{"formula": "melt-quenched amorphous InGaZnO4 (quench rate 270 K/ps)", "case": "O atom (bonded to 1 In and 2 Ga; 2.29 Å from the defect) at interstitial H (charge +1; as a hydroxyl; nearest metals Ga at 2.3 Å, In at 2.5 Å, Ga at 2.5 Å, Zn at 2.6 Å and Ga at 2.7 Å)", "xc": "HSE06 on r2SCAN geometries", "remark": "such values missed their lab check; a learned potential made the glass", "¹⁷O quadrupole coupling constant (C_Q) [MHz]": 5.76}
{"formula": "Si(110) surface with each topmost Si atom bonded to one H atom", "case": "etch step (*Si)(*SiH)2SiH + NH3(g) → (*Si)(*SiH)SiH(NH2) + *SiH2 (NH3 breaking the Si-Si chain bond), 1.25 nm² cell", "xc": "transition-state theory on HSE06-D3(BJ)//r2SCAN+rVV10 with a ωB97M-V cluster correction", "remark": "r2SCAN+rVV10 missed its lab check on barriers", "log₁₀ of the barrier-crossing rate (s⁻¹ per free site) from the gas phase at 25 °C and 1 Torr": -25.8, "log₁₀ of the barrier-crossing rate (s⁻¹ per free site) from the gas phase at 250 °C and 1 Torr": -13.7, "log₁₀ of the barrier-crossing rate (s⁻¹ per free site) from the gas phase at 600 °C and 1 Torr": -7.1, "log10 of the rate constant in s⁻¹ for reaction from the adsorbed state at 25 °C": -19.8}